Q: What does HSE06 ΔSCF give for a Si atom (bonded to 1 P at 2.29 Å and 3 Si at 2.33 to 2.36 Å; bonded to the added P; 2.5 Å into the Si from the interface) at a Si dangling bond (backed by two Si and one O) with P in place of the Si (charge 0; 1.1 Å into the Si from the interface) in a stack of SiO2 on Si(001) (remark: atoms' shifts narrowly missed their lab check; one small model of the interface; the frozen core made Si's shifts 12% too large in test molecules)?
A: The ΔBE (Si 2p, same atom, with defect minus without) is 0.28 eV.